Calculated properties

Sc3P2S in P63/mmc, element: S | r2SCAN meta-GGA | mean S 2p3/2 core-level shift due to screening 0.31 eV